rev-vdW-DF2 gives a (101) slab of Hf4MoPd in P4/mmm, #123 (9.4 Å thick layer) a DOS within ~0.2 eV of EF of 1.282 states/eV per atom.
HSE06 predicts that a neutral Ir antisite on the Sn site in Sr5IrSnN2 in P4/mmm, #123 (36-atom supercell) (remark: not the ground state) has a total spin magnetic moment of the cell of 9.603 Bohr magnetons and a maximum local spin moment of 0.859 Bohr magnetons.
PBEsol gives Ru on the Fe site (next to 6 Fe and 6 Ni) in Fe2PtNi5 in R3m, #160 (12.5% Ru doping) a DOS within ~0.4 eV of EF of 1.294 states/eV per atom, a spin polarization P close to the Fermi level of -44.08 %, a total spin magnetic moment of the cell of 32.43 Bohr magnetons and a maximum local spin moment of 2.712 Bohr magnetons.
PBEsol predicts that Ti on the Ta site (next to 7 Mo and 7 Ta) in Ta3Mo2 in R-3m, #166 (substituted fraction x = 1/21) has a substitution energy E_sub of 0.1 eV.
PBEsol gives a (110) film of CdZnS2 (about 10 Å thick ({21-30} on the underlying hexagonal axes)) an ionisation energy of 5.9 eV.
mBEEF gives a neutral missing Zr atom in Zr2TiGeO8 in C222, #21 (48-atom supercell) a calculated widest band gap in the vicinity of the Fermi level of 1.696 eV and a calculated ε(lowest unoccupied) − ε(highest occupied) of 0.420 eV.
r2SCAN+rVV10 predicts that a (11-20) slab of CaAlSiH in P3m1, #156 (6.2 Å thick layer) has an EA of 3.9 eV.
r2SCAN gives a (110) slab of Sc5As4Se in I4/m, #87 (18.1 Å thick layer) a vacuum work function of 3.8 eV.
r2SCAN+SOC predicts that a neutral native Ca interstitial in Ca5Si2Bi in Fmmm, #69 (32-atom supercell) (remark: doubtful: the average over energy may be far from the value at the Fermi level itself, and can even change the other way) has a DOS within ~0.4 eV of EF of 0.397 states/eV per atom.
LAK predicts that a neutral native Al interstitial in Al7P5As2 in R3m, #160 (56-atom supercell) (remark: doubtful: the moment doesn't fit the electron count, so bands are partly filled on this k-mesh) has a total spin magnetic moment of the cell of 0.778 Bohr magnetons and a maximum local spin moment of 0.061 Bohr magnetons.
r2SCAN+D4 predicts that a (001) slab of LiInSi2O6 clinopyroxene (5.1 Å thick layer) has an ionisation energy of 6.2 eV.
SCAN+rVV10 gives a (110) slab of ScRh4 in I4/m, #87 (8.6 Å thick layer) a DOS within ~0.2 eV of EF of 1.411 states/eV per atom.